DFT results

CdInSbSe in R3m, (11-20) surface, 9.0 Å film / TASK / theoretical bandgap energy 2.1 eV
TiCu2Al in Fm-3m, V substituting for Ti, 1 in 8 / r2SCAN+rVV10 (remark: doubtful: it includes the strain energy of another functional's geometry) / substitution energy 1.1 eV
(0001) hexagonal Ca₃N₃W surface in P6₃/m, 10.0 Å film / PBEsol / avg. NN distance rNN 2.070 Å / z_max − z_min of the slab's atomic positions 7.686 Å / shortest interatomic distance 1.855 Å
tetragonal Ga₂Te₅ (digallium pentatelluride) in I4/m, substitutional Pt on the Te site (4-fold site), 1 in 20 / r2SCAN+rVV10 / substitution energy -0.2 eV
CaIrZn2 in Cmcm / PBEsol / polycrystalline transverse sound velocity 1.696 km s⁻¹ / Debye temperature from elastic constants 214.6 K
B5N4As in Imm2, Si substituting for B (next to 4 N), 1 in 25 / r²SCAN / unit cell dimension a 2.746 Å / b lattice parameter 14.04 Å / lattice parameter c 3.834 Å / mean distance between the dopant and its 4 nearest neighbours 1.751 Å / volumetric strain based on volume per atom 2.157 %
(1 1 0) orthorhombic Ti₃V surface in Cmcm, 10.8 Å film / r²SCAN / near-Fermi-level density of states (DOS, window half-width ≈ 0.2 eV) 1.253 states/eV per atom
tetragonal La₂PbPd₂ in P4/mbm, substitutional Pt on the Pd site, 1 in 12 / r²SCAN / near-Fermi-level density of states (DOS, window half-width ≈ 0.4 eV) 0.549 states/eV per atom
hexagonal Pt (platinum) in P6₃/mmc, (0001) surface plane, 11.5 Å film / PET-MAD-S 1.6 (machine-learned potential) / E_surf 1.5 J/m2; vs lab value: Pt (phase not stated): mean surface energy = 2.28 J/m² (at melting point)
Ti2PdS6 in P-1, sheet, 3 layers / HSE06+D3 / cleavage energy Ecl 0.3 J/m2
trigonal CoRu in P3m1, substitutional Ir on the Co site (site 3 of 5), 20% Ir / PBEsol / near-Fermi-level density of states (DOS, window half-width ≈ 0.4 eV) 1.076 states/eV per atom / spin polarization P close to the Fermi level -5.92 % / total spin magnetic moment of the cell 4.817 Bohr magnetons / maximum site-projected spin moment 1.461 Bohr magnetons
(0 0 1) orthorhombic InRuZr surface in Cmcm, 11.0 Å film / PET-OMat-S (machine-learned potential) / E_surf 1.4 J/m2
monoclinic Hg₂S₂SeTe₂Zn₃ in Cm / PBEsol / ΔHf -0.4 eV per atom
tetragonal Cu₄Sn in P4/nbm / SCAN (remark: doubtful: it includes the strain energy of another functional's geometry) / ΔHf 0.1 eV per atom
Nb4GaC3 in P63/mmc, Hf substituting for Nb (3-fold site), 12.5% Hf / rev-vdW-DF2 / near-Fermi-level density of states (DOS, window half-width ≈ 0.4 eV) 0.272 states/eV per atom
Mo2STe3 in P3m1, neutral Mo vacancy (site 4 of 4), 36-atom cell, from the pure elements / rVV10 / defect formation energy 2.8 eV